[MACE-MPA-0 (machine-learned potential)] La4CuO7 (lanthanum copper oxide) (No. 12), uniaxial [100] strain of -1.6%: strain energy per atom = 1.527 meV/atom, applied uniaxial stress (σ > 0 for tension) = -1.970 GPa
[r2SCAN+D3(BJ)] gamma-InSe (R3m), +1% uniaxial strain along [1-100]: strain energy per atom = 0.532 meV/atom, applied uniaxial stress (σ > 0 for tension) = 0.604 GPa
[SevenNet-l3i5 (machine-learned potential)] CsUZrTe5 (cesium uranium zirconium telluride) (No. 51), shear strain of +0.75% between the [001] and [010] directions: strain energy per atom = 0.026 meV/atom, shear stress σs = 0.030 GPa
[MACE-MPA-0 (machine-learned potential)] La-Fe-Cu-Al compound LaFeCuAl5 (No. 44), shear strain of +2.25% between the [001] and [010] directions: strain energy per atom = 1.290 meV/atom, shear stress σs = 1.050 GPa
[SevenNet-l3i5 (machine-learned potential)] MoWSi4 (molybdenum tungsten silicide) (No. 129), +2% (001) biaxial strain: strain energy per atom = 15.10 meV/atom, average in-plane stress (σxx + σyy)/2 (tensile > 0) = 8.592 GPa
[r²SCAN] HfTiNi2Si2 (hafnium titanium nickel silicide) (No. 160), (0001)-plane biaxial strain: -1.5%, cell clamped out of plane (remark: doubtful: two programs disagree under PBEsol): strain energy per atom = 9.262 meV/atom
[SevenNet-0 (machine-learned potential)] CrCo3 (I4/mmm), -1% biaxial strain in the (001) plane: strain energy per atom = 0.739 meV/atom, average in-plane stress (σxx + σyy)/2 (tensile > 0) = -1.117 GPa
[PBEsol] AuSbO2 (No. 166), -2% (0001) biaxial strain: strain energy per atom = 4.364 meV/atom, average in-plane stress (σxx + σyy)/2 (tensile > 0) = -1.879 GPa
[BEEF-vdW] Ga-Al-Bi compound GaAlBi2 (No. 25), +1.5% (001) biaxial strain (remark: doubtful): strain energy per atom = 2.445 meV/atom
[PET-OMat-S (machine-learned potential)] chalcopyrite zinc tin diarsenide (No. 122), (001)-plane biaxial strain: +1.5%, cell clamped out of plane: strain energy per atom = 3.940 meV/atom, average in-plane stress (σxx + σyy)/2 (tensile > 0) = 1.543 GPa
[LDA] elemental phosphorus (No. 166), +2.4% strain along the [0001] axis, no transverse cell relaxation: strain energy per atom = 0.942 meV/atom, applied uniaxial stress (σ > 0 for tension) = 0.532 GPa
[GFN1-xTB (tight binding)] rock salt titanium(IV) carbide, uniaxial [110] strain of -0.5%: strain energy per atom = 0.256 meV/atom, applied uniaxial stress (σ > 0 for tension) = -1.798 GPa
[SevenNet-0 (machine-learned potential)] Ga2AlPAs2 (No. 44), -2% (010) biaxial strain: strain energy per atom = 6.895 meV/atom, average in-plane stress (σxx + σyy)/2 (tensile > 0) = -2.444 GPa
[PBEsol] In6P3AsSb2 (No. 156), +2% strain along the [0001] axis, no transverse cell relaxation: strain energy per atom = 3.597 meV/atom, applied uniaxial stress (σ > 0 for tension) = 1.996 GPa
[PET-OMat-S (machine-learned potential)] ferric antimonate (No. 109), (001)-plane biaxial strain: +2.4%, cell clamped out of plane: strain energy per atom = 13.80 meV/atom, average in-plane stress (σxx + σyy)/2 (tensile > 0) = 7.472 GPa
[MACE-MPA-0 (machine-learned potential)] Ta5Mn4Ni (P4/mmm), +1% biaxial strain in the (001) plane: strain energy per atom = 3.209 meV/atom, average in-plane stress (σxx + σyy)/2 (tensile > 0) = 3.572 GPa
[MACE-MPA-0 (machine-learned potential)] In3GaAs3P (P4/mmm), +2.4% biaxial strain in the (001) plane, other dimensions held: strain energy per atom = 12.18 meV/atom, average in-plane stress (σxx + σyy)/2 (tensile > 0) = 3.420 GPa
[PET-OMat-S (machine-learned potential)] Hf-Mn-Au compound HfMnAu6 (No. 12), uniaxial [010] strain of +3.6%: strain energy per atom = 4.793 meV/atom, applied uniaxial stress (σ > 0 for tension) = 2.541 GPa
[SevenNet-l3i5 (machine-learned potential)] Cu-Al compound Cu2Al5 (No. 166), -0.8% (0001) biaxial strain: strain energy per atom = 0.779 meV/atom, average in-plane stress (σxx + σyy)/2 (tensile > 0) = -1.099 GPa
[MACE-MPA-0 (machine-learned potential)] MgLa2CrO6 (magnesium lanthanum chromium oxide) (No. 148), -0.8% (0001) biaxial strain: strain energy per atom = 1.578 meV/atom, average in-plane stress (σxx + σyy)/2 (tensile > 0) = -2.616 GPa
[rSCAN] Ge7Si (No. 8), uniaxial [100] strain of +0.75%: strain energy per atom = 0.564 meV/atom, applied uniaxial stress (σ > 0 for tension) = 1.118 GPa
[SevenNet-l3i5 (machine-learned potential)] Ag2CuPO4 (No. 1), uniaxial [001] strain of +1.6%: strain energy per atom = 0.360 meV/atom, applied uniaxial stress (σ > 0 for tension) = 0.463 GPa
[MACE-MPA-0 (machine-learned potential)] CaRuO4 (calcium ruthenium oxide) (No. 141), -3% (001) biaxial strain: strain energy per atom = 10.49 meV/atom, average in-plane stress (σxx + σyy)/2 (tensile > 0) = -3.917 GPa
[r²SCAN] NbPt5Zn2 (I4/mmm), -3% biaxial strain in the (001) plane (remark: doubtful): strain energy per atom = 24.96 meV/atom